Calculated properties

1. the reaction MoBr4* + Al* → MoBr3* + AlBr* on Mo(110) precovered with 14.3 Al per nm², 1.12 nm² cell: harmonic transition-state theory on rev-vdW-DF2 (remark: this method missed its lab check on clean surfaces' barriers; it may split as it lands; may be too fast, as any rise to the separated fragments isn't counted) log10 of the forward rate constant in s⁻¹ (200 °C, per site at unit coverages) 8.5, log10 of the forward rate constant in s⁻¹ (300 °C, per site at unit coverages) 9.3, log10 of the forward rate constant in s⁻¹ (400 °C, per site at unit coverages) 9.8
2. reaction Ni(dmap)2* → Ni(dmap)* + dmap* on Al/Ni-terminated NiAl(110) precovered with 11.0 H per nm², 1.64 nm² cell, dmap: 1-dimethylamino-2-propoxide: harmonic transition-state theory on rev-vdW-DF2 (remark: this method missed its lab check on clean surfaces' barriers; the barrier may be far too high, as the path may not begin at the reactant's lowest pose; the saddle has no imaginary mode on a rigid slab; the surface itself rearranges; a lower path may have been missed; DFT didn't follow the whole path; may be too fast, as any rise to the separated fragments isn't counted) log10 of the forward rate constant in s⁻¹ (200 °C) 5.8, log10 of the forward rate constant in s⁻¹ (300 °C) 7.0, log10 of the forward rate constant in s⁻¹ (400 °C) 7.8
3. C$_2$H$_5$* → CH$_3$CH* + H* on Al/Cu-terminated η2-CuAl(001) (axes b < c < a): harmonic transition-state theory on r²SCAN+rVV10//rev-vdW-DF2 (remark: the same calculation in rev-vdW-DF2 missed its lab check on barriers) log10 of the forward rate constant in s⁻¹ (200 °C) -5.5, log10 of the forward rate constant in s⁻¹ (300 °C) -2.4, log10 of the forward rate constant in s⁻¹ (400 °C) -0.1, log10 of the backward rate constant in s⁻¹ (300 °C, per site at unit coverages) 3.5
4. reaction Ir(Me-amd)(CO)2* → Ir(Me-amd)(CO)* + CO* on Ir(111) precovered with 15.5 Zn per nm², 1.61 nm² cell, Me-amd: N,N'-dimethylacetamidinate: harmonic transition-state theory on RPBE//rev-vdW-DF2 (remark: may be too fast, as any rise to the separated fragments isn't counted; the reactant is unbound in this method, so this means little) log10 of the forward rate constant in s⁻¹ (200 °C) 0.3, log10 of the forward rate constant in s⁻¹ (300 °C) 2.6, log10 of the forward rate constant in s⁻¹ (400 °C) 4.2
5. reaction Ru(cymene)(chd)* → Ru(cyclo[CH2CHCHCHCHCH])(cymene)* + H* on Ru(10-15) precovered with 11.8 H per nm², 1.69 nm² cell, chd: 1,3-cyclohexadiene, cymene: p-cymene: harmonic transition-state theory on RPBE//rev-vdW-DF2 (remark: an adsorbate's ring lies on the surface, and has nearly left its metal; an adsorbed state may be short-lived; it may split as it lands; no saddle, as the path falls straight to the products; may be too fast, as any rise to the separated fragments isn't counted; the reactant is unbound in this method, so this means little) log10 of the forward rate constant in s⁻¹ (200 °C) 11.6, log10 of the forward rate constant in s⁻¹ (300 °C) 11.8, log10 of the forward rate constant in s⁻¹ (400 °C) 11.9
6. Co(CH$_2$CHCH$_2$)(CO)$_3$(ads) → Co(CH$_2$CHCH)(CO)$_3$(ads) + H(ads) on CoSi$_2$(111) (Si termination, I precoverage 6.1 nm⁻²), periodic surface cell of 1.49 square nanometres: harmonic transition-state theory on r²SCAN+rVV10//rev-vdW-DF2 (remark: the same calculation in rev-vdW-DF2 missed its lab check on clean surfaces' barriers; the barrier may be far too high, as the path may not begin at the reactant's lowest pose; the layer rearranges into a higher form than its reference, and a lower one may exist; the search may have missed a lower arrangement of the layer; may be too fast, as any rise to the separated fragments isn't counted) log10 of the forward rate constant in s⁻¹ (200 °C) 2.1, log10 of the forward rate constant in s⁻¹ (300 °C) 3.9, log10 of the forward rate constant in s⁻¹ (400 °C) 5.2, log10 of the reaction probability per collision from the gas (300 °C, if the layer doesn't block it) -9.3
7. the reaction Rh(CH2CHCHCH2)(Cp)* → Rh(Cp)* + CH2CHCHCH2* on Rh(111): harmonic transition-state theory on RPBE//rev-vdW-DF2 (remark: an adsorbate's ring lies on the surface, and has nearly left its metal; DFT didn't follow the whole path) log10 of the forward rate constant in s⁻¹ (200 °C) 6.8, log10 of the forward rate constant in s⁻¹ (300 °C) 7.9, log10 of the forward rate constant in s⁻¹ (400 °C) 8.6
8. reaction AlH3(N(CH3)3)* → AlH2(N(CH3)3)* + H* on Al-terminated θ-CuAl2(001) precovered with 21.9 Cu per nm², periodic surface cell of 1.46 square nanometres: harmonic transition-state theory on RPBE//rev-vdW-DF2 (remark: the surface itself rearranges; the layer rearranges into a lower form than its reference; an adsorbed state may be short-lived; it may split as it lands; the layer has a lower arrangement that the search missed; counts from the reactant's rearranged layer; the layer is metastable; may be too fast, as any rise to the separated fragments isn't counted) log10 of the forward rate constant in s⁻¹ (200 °C) 12.1, log10 of the forward rate constant in s⁻¹ (300 °C) 12.2, log10 of the forward rate constant in s⁻¹ (400 °C) 12.4
9. elementary reaction MoI$_4$(ads) + SiI$_3$(ads) → MoI$_3$(ads) + SiI$_4$(ads) on Si-terminated hex-MoSi$_2$(10$\bar{1}$1): harmonic transition-state theory on rev-vdW-DF2 (remark: this method missed its lab check on barriers; the surface itself rearranges; an adsorbate has partly split) log10 of the forward rate constant in s⁻¹ (200 °C, per site at unit coverages) -6.2, log10 of the forward rate constant in s⁻¹ (300 °C, per site at unit coverages) -2.9, log10 of the forward rate constant in s⁻¹ (400 °C, per site at unit coverages) -0.5
10. NbBr$_5$* dissociation to NbBr$_4$* + Br* on the (10$\bar{1}$2) face of Si-terminated NbSi$_2$ carrying 6.5 CH$_3$ per nm², periodic surface cell of 1.53 square nanometres: harmonic transition-state theory on rev-vdW-DF2 (remark: this method missed its lab check on clean surfaces' barriers; the surface itself rearranges; includes a transfer of charge that depends on the cell, and is probably overstated; it may split as it lands; the barrier may be far too high, as the path may not begin at the reactant's lowest pose; the layer rearranges into a higher form than its reference, and a lower one may exist; may include a further rebuilding of the surface; only an estimate, as no saddle converged; may be too fast, as any rise to the separated fragments isn't counted) log10 of the forward rate constant in s⁻¹ (200 °C) 0.9, log10 of the forward rate constant in s⁻¹ (300 °C) 2.5, log10 of the forward rate constant in s⁻¹ (400 °C) 3.6
11. surface reaction Ta(NH)F$_5$(a) → Ta(NH)F$_4$(a) + F(a) on the N termination of ε-TaN(10$\bar{1}$1): harmonic transition-state theory on RPBE//rev-vdW-DF2 log10 of the forward rate constant in s⁻¹ (200 °C) 12.9, log10 of the forward rate constant in s⁻¹ (300 °C) 12.9, log10 of the forward rate constant in s⁻¹ (400 °C) 12.9, log10 of the backward rate constant in s⁻¹ (300 °C, per site at unit coverages) -0.8
12. SiHI$_3$_ads → SiHI$_2$_ads + I_ads on silicon-terminated Mo$_5$Si$_3$(110): harmonic transition-state theory on rev-vdW-DF2 (remark: this method missed its lab check on barriers; it probably has a faster way to split; DFT didn't follow the whole path) log10 of the forward rate constant in s⁻¹ (200 °C) 10.6, log10 of the forward rate constant in s⁻¹ (300 °C) 11.0, log10 of the forward rate constant in s⁻¹ (400 °C) 11.2, log10 of the backward rate constant in s⁻¹ (300 °C, per site at unit coverages) -9.2, log10 of the reaction probability per collision from the gas (300 °C) 0.0
13. reaction TiCpCl3* → Ti(cyclo[CCHCHCHCH])Cl3* + H* on Al-terminated Al3Ti(110) precovered with 5.0 C2H5 per nm², periodic surface cell of 1.4 square nanometres: harmonic transition-state theory on optB88-vdW//rev-vdW-DF2 (remark: the same calculation in rev-vdW-DF2 missed its lab check on clean surfaces' barriers; the layer rearranges into a higher form than its reference, and a lower one may exist; may be too fast, as any rise to the separated fragments isn't counted) log10 of the forward rate constant in s⁻¹ (200 °C) -12.1, log10 of the forward rate constant in s⁻¹ (300 °C) -7.8, log10 of the forward rate constant in s⁻¹ (400 °C) -4.8, log10 of the reaction probability per collision from the gas (300 °C, if the layer doesn't block it) -19.8
14. reaction TiI4* → TiI3* + I* on Al-terminated γ-TiAl(110) precovered with 8.8 H per nm², periodic surface cell of 1.37 square nanometres: harmonic transition-state theory on RPBE//rev-vdW-DF2 (remark: may be too fast, as any rise to the separated fragments isn't counted; DFT didn't follow the whole path) log10 of the forward rate constant in s⁻¹ (200 °C) 10.8, log10 of the forward rate constant in s⁻¹ (300 °C) 11.1, log10 of the forward rate constant in s⁻¹ (400 °C) 11.3, log10 of the reaction probability per collision from the gas (300 °C, if the layer doesn't block it) 0.0
15. Hf(CH$_2$)(ads) → Hf(ads) + CH$_2$(ads) on HfSi(210) (b < c < a), Si termination: harmonic transition-state theory on r²SCAN+rVV10//rev-vdW-DF2 (remark: the same calculation in rev-vdW-DF2 missed its lab check on barriers) log10 of the forward rate constant in s⁻¹ (200 °C) 0.8, log10 of the forward rate constant in s⁻¹ (300 °C) 2.8, log10 of the forward rate constant in s⁻¹ (400 °C) 4.1, log10 of the backward rate constant in s⁻¹ (300 °C, per site at unit coverages) 7.7
16. CH$_3$OH(a) → CH$_2$OH(a) + H(a) on RuAl(110)-Al/Ru: harmonic transition-state theory on rev-vdW-DF2 (remark: this method missed its lab check on barriers) log10 of the forward rate constant in s⁻¹ (200 °C) 6.6, log10 of the forward rate constant in s⁻¹ (300 °C) 7.5, log10 of the forward rate constant in s⁻¹ (400 °C) 8.2, log10 of the backward rate constant in s⁻¹ (300 °C, per site at unit coverages) 5.0, log10 of the reaction probability per collision from the gas (300 °C) -2.9
17. the reaction Zr(C2H5)Br3* + H* → ZrBr3* + C2H6* on Al-terminated D023-ZrAl3(110): harmonic transition-state theory on r²SCAN+rVV10//rev-vdW-DF2 (remark: the same calculation in rev-vdW-DF2 missed its lab check on barriers) log10 of the forward rate constant in s⁻¹ (200 °C, per site at unit coverages) 4.5, log10 of the forward rate constant in s⁻¹ (300 °C, per site at unit coverages) 6.1, log10 of the forward rate constant in s⁻¹ (400 °C, per site at unit coverages) 7.2, log10 of the backward rate constant in s⁻¹ (300 °C, per site at unit coverages) 7.1
18. reaction NiH(tmeda)Cl* + H* → Ni(tmeda)Cl* + H2* on Al-terminated Ni2Al3(10-11), tmeda: tetramethylethylenediamine: harmonic transition-state theory on RPBE//rev-vdW-DF2 log10 of the forward rate constant in s⁻¹ (200 °C, per site at unit coverages) -1.4, log10 of the forward rate constant in s⁻¹ (300 °C, per site at unit coverages) 1.2, log10 of the forward rate constant in s⁻¹ (400 °C, per site at unit coverages) 3.1, log10 of the backward rate constant in s⁻¹ (300 °C, per site at unit coverages) 2.9
19. SiCl$_3$N(CH$_3$)$_2$(a) → SiCl$_2$N(CH$_3$)$_2$(a) + Cl(a) on Ti$_5$Si$_3$(0001)-Si/Ti: harmonic transition-state theory on rev-vdW-DF2 (remark: this method missed its lab check on barriers; the program warned about an electronic state; the saddle is mainly another motion than the bond's breaking) log10 of the forward rate constant in s⁻¹ (200 °C) 12.9, log10 of the forward rate constant in s⁻¹ (300 °C) 13.0, log10 of the forward rate constant in s⁻¹ (400 °C) 13.0, log10 of the backward rate constant in s⁻¹ (300 °C, per site at unit coverages) -21.6, log10 of the reaction probability per collision from the gas (300 °C) 0.0
20. the reaction Si2H6* → 2 SiH3* on Ni-terminated δ-Ni2Si(100) (axes b < a < c) precovered with 2.9 PF3 per nm², 1.05 nm² cell: harmonic transition-state theory on r²SCAN+rVV10//rev-vdW-DF2 (remark: the same calculation in rev-vdW-DF2 missed its lab check on clean surfaces' barriers; the layer rearranges into a higher form than its reference, and a lower one may exist; it may split as it lands; the barrier may be too high, as the path starts above the reactants' lowest state; the saddle has no imaginary mode on a rigid slab; the barrier may be too low, as DFT didn't follow the whole path; an earlier saddle may be higher) log10 of the forward rate constant in s⁻¹ (200 °C) 3.2, log10 of the forward rate constant in s⁻¹ (300 °C) 4.9, log10 of the forward rate constant in s⁻¹ (400 °C) 6.1
21. reaction Si$_3$H$_8$* → SiH$_3$SiH$_2$* + SiH$_3$* on the Co/Si termination of CoSi(100) precovered by CO at 3.4 per nm², periodic surface cell of 1.17 square nanometres: harmonic transition-state theory on RPBE//rev-vdW-DF2 (remark: it may split as it lands; the barrier may be too low, as DFT didn't follow the whole path) log10 of the forward rate constant in s⁻¹ (200 °C) 6.8, log10 of the forward rate constant in s⁻¹ (300 °C) 7.9, log10 of the forward rate constant in s⁻¹ (400 °C) 8.6
22. Si$_2$H$_6$* dissociation to SiH$_3$SiH$_2$* + H* on the (10$\bar{1}$2) face of Si-terminated TaSi$_2$ carrying 7.9 CH$_3$O per nm², periodic surface cell of 1.53 square nanometres: harmonic transition-state theory on rev-vdW-DF2 (remark: this method missed its lab check on clean surfaces' barriers; the surface itself rearranges; the layer rearranges into a lower form than its reference; an adsorbed state may be short-lived; it may split as it lands; the layer has a lower arrangement that the search missed; counts from the reactant's rearranged layer; the top may be too high, as its layer is in a higher form than the reactant's; the search may have missed a lower arrangement of the layer; may include a further rebuilding of the surface; the barrier may be far too high, as the top wasn't joined to the reactant; no saddle, as the path falls straight to the products) log10 of the forward rate constant in s⁻¹ (200 °C) 3.4, log10 of the forward rate constant in s⁻¹ (300 °C) 4.5, log10 of the forward rate constant in s⁻¹ (400 °C) 5.3
23. dissociation of adsorbed CH$_3$CH$_2$CH$_2$N(CH$_3$)CH$_3$ into adsorbed CH$_3$CHCH$_2$N(CH$_3$)CH$_3$ and H on Ni/Si-terminated NiSi(010) (b < a < c setting): harmonic transition-state theory on r²SCAN+rVV10//rev-vdW-DF2 (remark: the same calculation in rev-vdW-DF2 missed its lab check on barriers) log10 of the forward rate constant in s⁻¹ (200 °C) 3.4, log10 of the forward rate constant in s⁻¹ (300 °C) 4.9, log10 of the forward rate constant in s⁻¹ (400 °C) 6.0, log10 of the backward rate constant in s⁻¹ (300 °C, per site at unit coverages) -2.7, log10 of the reaction probability per collision from the gas (300 °C) -0.6
24. reaction Hf(N(CH3)2)CpN* → HfCpN* + N(CH3)2* on Hf/N-terminated HfN(100): harmonic transition-state theory on r²SCAN+rVV10//rev-vdW-DF2 (remark: the same calculation in rev-vdW-DF2 missed its lab check on barriers) log10 of the forward rate constant in s⁻¹ (200 °C) -0.8, log10 of the forward rate constant in s⁻¹ (300 °C) 1.6, log10 of the forward rate constant in s⁻¹ (400 °C) 3.4, log10 of the backward rate constant in s⁻¹ (300 °C, per site at unit coverages) 7.3